calcium sulfide (Ca6S5) (space group C2/m); HSE; calculated band gap: 0.95 eV
scandium indium aluminum antimonide (ScInAl2Sb4) (space group P3m1), (1+1) SL; MS0; calculated band gap: 0.00 eV
K2BrCl (space group P4/mmm), (3+3) SL; LDA; calculated band gap: 4.22 eV
intermetallic V3Cr3Sn2 (space group R32), (1+1) SL; r²SCAN; calculated band gap: 0.00 eV